Computed values

MnNiZn (space group I4mm) by r²SCAN -> volume 13 Å³/atom